| Compound | Case | Functional | Remark | ΔE_a,app (covered − clean), with gas-phase reference states [eV] |
|---|---|---|---|---|
| H2O2* → OOH* + H* on Rh(111) at a MeCp precoverage of 1.9 nm⁻² | 1.57 nm² cell | r²SCAN+rVV10//rev-vdW-DF2 | the same calculation in rev-vdW-DF2 missed its lab check on clean surfaces' barriers; the slab's lower magnetic state isn't used; the clean surface's value is doubtful; the clean surface's cell may differ in width | 0.03 |
| the reaction CH3CH(CH3)OH* → CH3CH(CH3)O* + H* on Ru(0001) precovered with 2.5 acac per nm² | 1.59 nm² cell, acac: acetylacetonate | RPBE//rev-vdW-DF2 | the barrier may be too high, as the path starts above the reactants' lowest state; the clean surface's cell may differ in width | 0.44 |